Compound	System	Method	Remark	Electronic energy of the reactant complex relative to the separated reactants [kJ/mol]	Electronic energy of the first transition state relative to the separated reactants (Si-O forms and 2 H transfers) [kJ/mol]	Electronic energy of the first intermediate relative to the separated reactants (adduct) [kJ/mol]	Electronic energy of the second transition state relative to the separated reactants (2 H transfers) [kJ/mol]	Electronic energy of the second intermediate relative to the separated reactants (adduct) [kJ/mol]	Electronic energy of the third transition state relative to the separated reactants (Si-O forms, Si-Si breaks, O-O breaks and 2 H transfers) [kJ/mol]
the aqueous oxidation of the Si-Si bond of SiH2(OH)-Si(GeH3)3 (a cluster model of SiGe) by H2O2	3 further explicit waters, etchant at 1 mol/L, multistep oxidation	ωB97M-V/SMD//B3LYP-D4	this method missed its lab check	-43.0	15.0	13.9	11.7	-26.4	36.6